First-principles data

Crystal  Case  Functional  Remark  Result
α-Al₂O₃ (0001) (hydroxylated, bridging OH: 15.3 nm⁻²)  N atom (in a molecule with no bond to the surface; bonded to H, N and C; donating an H bond to O) of intact adsorbed benzotriazole, coverage 0.73 per nm²  HSE06 ΔSCF on r2SCAN+rVV10 geometries  its lab check passed, but had no case like this  N 1s BE (vs. E_vac of the adsorbate-free surface, one-point calibration to experiment) 405.21 eV
bare, unpassivated (10-10) AlN  surface N atom (bonded to 3 Al, and to Si of the adsorbate; 0.2 Å above the adsorbate-free surface's top heavy atom) beside the adsorbed product of the step Si2Cl6 → SiCl3* + SiCl3* (SiCl3 = trichlorosilyl), coverage 1.08 per nm²  r2SCAN ΔSCF on r2SCAN+rVV10 geometries  its lab check passed, but had no case like this; the product may have lower forms  N 1s BE (vs. E_vac of the adsorbate-free surface, one-point calibration to experiment) 402.68 eV; ΔE_B(N 1s) relative to the substrate line 1.57 eV; initial-state contribution to the N 1s core-level shift relative to the substrate peak 1.54 eV; final-state relaxation term in BE(N 1s) − BE(substrate N 1s) 0.03 eV
clean Al(111) surface  N atom (bonded to 2 C and Ti; one of 2 alike) of intact adsorbed Ti(NMe2)4, coverage 0.91 per nm²  r2SCAN ΔSCF on r2SCAN+rVV10 geometries  its lab check passed, but had no case like this; partly dissociated, with a bond stretched by over 18%; the hole is probably overscreened in this small cell  binding energy of the N 1s photoemission line (zero at the Fermi level, calibrated using one measured line) 398.36 eV
aminated monoclinic HfO2(001), with 3.8 bridging NH2 and 3.8 bridging OH per nm²  surface N atom (bonded to 2 H, and to W of the adsorbate; 3.4 Å above the adsorbate-free surface's top heavy atom) beside reacted WF6 (split into F5H2NW (with NH2 from the slab, on Hf and O) and F (on Hf)), coverage 0.95 per nm²  HSE06 ΔSCF on r2SCAN+rVV10 geometries  its lab check passed, but had no case like this; the surface is metastable, as it has a lower form; other products may be lower; less sure, as electrons probably drifted into a level that the hole pulls down  N 1s BE (vs. E_vac of the adsorbate-free surface, one-point calibration to experiment) 403.18 eV
bare Ge(100), with buckled dimers (p(2×2))  N atom (in C4H12NSi; bonded to 2 C and Si) of the adsorbed product of the step SiH2(NEt2)2 → SiH2(NEt2)* + NEt2*, coverage 0.78 per nm²  r2SCAN ΔSCF on r2SCAN+rVV10 geometries  its lab check passed, but had no case like this; the product may have lower forms  N 1s BE (vs. E_vac of the adsorbate-free surface, one-point calibration to experiment) 402.81 eV